We ran r2SCAN on r2SCAN+rVV10 geometries on an N atom (bonded to H and 2 C) of intact adsorbed imidazole on hydroxyl-covered monoclinic ZrO2(-111) with a bridging OH density of 4.5 × 10¹⁴ cm⁻² (adsorption density 0.75 nm⁻²) and found that its Bader effective charge of nitrogen in the ground state is -1.33 e, its QTAIM charge of N in the presence of the core hole, including the hole's charge is -1.25 e and its Bader electrons gained by the adsorbate upon core-hole creation (overestimates the charge transfer) is 0.12.
We ran r2SCAN on r2SCAN+rVV10 geometries on an N atom (in C9H24N3Ti; bonded to 2 C and Ti, and to Ti of the surface) of reacted Ti(NEtMe)4 (split into C9H24N3Ti (on Si and Ti) and C3H8N (on Ti)) on pristine C54 TiSi2(001) (adsorption density 0.64 nm⁻²) (remark: the thin slab distorts; the surface is metastable, as it has a lower form; other products may be lower) and found that its Bader effective charge of nitrogen in the ground state is -1.27 e, its QTAIM charge of N in the presence of the core hole, including the hole's charge is -1.21 e and its Bader electrons gained by the adsorbate upon core-hole creation (overestimates the charge transfer) is 0.61.
We ran r2SCAN on r2SCAN+rVV10 geometries on an N atom (in C8H19N2Ta; bonded to 2 C and Ta) of the adsorbed product of the step O-H* + O-Ta(NtBu)(NEt2)2* → (O)2Ta(NtBu)(NEt2)* + HNEt2 (earlier: Ta(NtBu)(NEt2)3 binds at O-H and loses NEt2 as HNEt2) on amorphous Ta2O5 with a surface OH density of 4.7 nm⁻² (adsorption density 0.79 nm⁻²) (remark: one small patch, and a learned potential made the glass; the surface is metastable, as it has a lower form; the product may have lower forms) and found that its Bader effective charge of nitrogen in the ground state is -1.25 e, its QTAIM charge of N in the presence of the core hole, including the hole's charge is -1.17 e and its Bader electrons gained by the adsorbate upon core-hole creation (overestimates the charge transfer) is 0.21.
When an N atom (bonded to 2 C, and to Hf of the surface) of intact adsorbed pyridine on hydroxyl-terminated monoclinic HfO2 (-111) (terminal OH: 2.3 nm⁻², bridging OH: 2.3 nm⁻², H2O: 2.3 nm⁻²) (adsorption density 0.76 nm⁻²) is calculated with r2SCAN on r2SCAN+rVV10 geometries, the Bader effective charge of nitrogen in the ground state is -1.35 e, the QTAIM charge of N in the presence of the core hole, including the hole's charge is -1.21 e and the Bader electrons gained by the adsorbate upon core-hole creation (overestimates the charge transfer) is 0.15.
We ran r2SCAN on r2SCAN+rVV10 geometries on a surface N atom (bonded to 2 Si, and to Si of the adsorbate; 0.2 Å below the adsorbate-free surface's top heavy atom) beside the adsorbed product of the step SiCl3* → SiCl2* + Cl* (earlier: Si2Cl6 dissociates at its bond to SiCl3; SiCl3 = trichlorosilyl) on clean (0001) surface of β-Si3N4 (adsorption density 0.67 nm⁻²) (remark: the surface is metastable, as it has a lower form; the product may have lower forms) and found that its Bader effective charge of nitrogen in the ground state is -2.18 e and its QTAIM charge of N in the presence of the core hole, including the hole's charge is -1.67 e.
When a substitutional Zn impurity at the Ga site next to a F interstitial defect in α-GaN (net charge 0 e) is calculated with r2SCAN, the Q_N (Bader, single atom at r = 2.0 Å from the defect centre) is -1.57 e, the Bader charge on a single N atom at 2.3 Å from the defect centre, the lower of 2 distinct values there is -1.60 e, the partial charge q from Bader analysis of one N atom 2.3 Å away from the defect center, the higher in signed value of 2 types there is -0.83 e, the Q_N (Bader, single atom at r = 2.4 Å from the defect centre) is -1.60 e, the Q_Ga (Bader, single atom at r = 2.9 Å from the defect centre) is 1.63 e and the Q_N (Bader, single atom at r = 3.0 Å from the defect centre) is -1.59 e.
We ran r2SCAN on r2SCAN+rVV10 geometries on an N atom (in NH; bonded to H, and to O of the surface; accepting an H bond from O) of reacted atomic N (turned into NH (with H from the slab, on O)) on amorphous Al2O3 with a surface OH density of 7.2 nm⁻² (adsorption density 0.90 nm⁻²) (remark: one small patch, and a learned potential made the glass; the surface is metastable, as it has a lower form; other products may be lower; less sure, as electrons probably drifted into a level that the hole pulls down) and found that its QTAIM charge of N in the presence of the core hole, including the hole's charge is -0.49 e, its local spin magnetic moment on N in the core-hole state is 0.25 Bohr magnetons and its Bader electrons gained by the adsorbate upon core-hole creation (overestimates the charge transfer) is 0.83.
We ran r2SCAN on r2SCAN+rVV10 geometries on a surface N atom (bonded to 5 Ti, and to Zr of the adsorbate; 0.1 Å above the adsorbate-free surface's top heavy atom) beside the adsorbed product of the step ZrCl4 → ZrCl3* + Cl* on clean (100)-oriented TiN surface (adsorption density 0.86 nm⁻²) (remark: the product may have lower forms) and found that its Bader effective charge of nitrogen in the ground state is -1.89 e and its QTAIM charge of N in the presence of the core hole, including the hole's charge is -1.56 e.
When an added N atom (bonded to 1 Al at 1.84 Å and 3 W at 2.04 to 2.13 Å; 1.2 Å outside the electrode's outer plane) at N on O's site (1.2 Å outside the electrode's outer plane) in a stack of W(110)/a-Al2O3/W(110) stack with 6.2 extra O atoms per nm² is calculated with r2SCAN (remark: one small model of the interface; the stack has a lower, rebuilt form), the Bader atomic charge QB(N) in the electronic ground state is -1.75 e.
When Be on B's site next to a vacancy of N in BN [F-43m] (charge +2, atom: N with 3 B at 1.52 to 1.57 Å and 1 Be at 1.58 Å, 1.6 Å from the defect) is calculated with r2SCAN, the ground-state partial charge on nitrogen from Bader analysis is -2.26 e and the Bader charge difference Δq of N (defective minus pristine crystal) is -0.07 e.
When an N atom (bonded to 2 C, and to Ge of the surface) of intact adsorbed pyridine on chlorine-passivated Si0.5Ge0.5(100)-2×1 surface (one Cl on each dimer atom) (adsorption density 0.82 nm⁻²) is calculated with r2SCAN on r2SCAN+rVV10 geometries (remark: one random arrangement of the alloy; a bond of the surface opens; less sure, as electrons probably drifted into a level that the hole pulls down), the QTAIM charge of N in the presence of the core hole, including the hole's charge is -1.25 e and the Bader electrons gained by the adsorbate upon core-hole creation (overestimates the charge transfer) is 0.36.
We ran r2SCAN on r2SCAN+rVV10 geometries on a surface N atom (bonded to 3 Al, and to Si of the adsorbate; 0.2 Å above the adsorbate-free surface's top heavy atom) beside reacted SiH2I2 (split into H2ISi (on Al and N) and I (on Al)) on clean (10-10)-oriented AlN surface (adsorption density 1.08 nm⁻²) (remark: other products may be lower) and found that its Bader effective charge of nitrogen in the ground state is -2.38 e and its QTAIM charge of N in the presence of the core hole, including the hole's charge is -1.78 e.